r²SCAN+rVV10 gives Ga2BiSb (I-42d) an absorptive part of the interband relative permittivity at 0.5 eV of 3.7, an absorptive part of the interband relative permittivity at 0.75 eV of 4.2, an absorptive part of the interband relative permittivity at 1 eV of 5.5, an absorptive part of the interband relative permittivity at 1.25 eV of 11, an absorptive part of the interband relative permittivity at 1.5 eV of 24 and an absorptive part of the interband relative permittivity at 2 eV of 16.

r2SCAN gives Ca3Ga8 (Immm) an absorptive part of the interband relative permittivity at 0.5 eV of 32, an absorptive part of the interband relative permittivity at 0.75 eV of 34, an absorptive part of the interband relative permittivity at 1 eV of 20, an absorptive part of the interband relative permittivity at 1.25 eV of 14, an absorptive part of the interband relative permittivity at 1.5 eV of 17 and an absorptive part of the interband relative permittivity at 2 eV of 28.